First-principles data

crystal  space group  system  method  remark  result
InAl7N8  Cm  interstitial Cr, an ordered alloy  r²SCAN  this charge state isn't settled  distance from the Cr atom to its nearest neighbour, N (charge +2) 2.03 Å; distance from the Cr atom to its nearest neighbour, N (charge +1) 2.14 Å
alpha-Si3N4  -  point defect Cr_Si, on the 6c site with 4 N neighbours at a mean 1.74 Å  HSE  -  distance from the Cr atom to its nearest neighbour, N (charge +1) 1.77 Å; displacement of the Cr atom from the lattice site (charge +1) 0.07 Å; distance from the Cr atom to its nearest neighbour, N (charge 0) 1.79 Å; displacement of the Cr atom from the lattice site (charge 0) 0.17 Å; distance from the Cr atom to its nearest neighbour, N (charge -1) 1.86 Å; displacement of the Cr atom from the lattice site (charge -1) 0.22 Å
ordered Sc0.125Al0.875N  Cm  point defect Cr_Sc, an ordered alloy  DD-RSH-CAM  -  distance from the Cr atom to its nearest neighbour, N (charge +2) 1.77 Å; displacement of the Cr atom from the lattice site (charge +2) 0.03 Å; distance from the Cr atom to its nearest neighbour, N (charge +1) 1.85 Å; displacement of the Cr atom from the lattice site (charge +1) 0.03 Å; distance from the Cr atom to its nearest neighbour, N (charge 0) 1.94 Å; displacement of the Cr atom from the lattice site (charge 0) 0.02 Å
YAl3N4  Cm  point defect Cr_Y, an ordered alloy  r²SCAN  -  distance from the Cr atom to its nearest neighbour, N (charge +3) 1.73 Å; displacement of the Cr atom from the lattice site (charge +3) 0.04 Å; distance from the Cr atom to its nearest neighbour, N (charge +2) 1.78 Å; displacement of the Cr atom from the lattice site (charge +2) 0.03 Å; distance from the Cr atom to its nearest neighbour, N (charge 0) 1.92 Å; displacement of the Cr atom from the lattice site (charge 0) 0.03 Å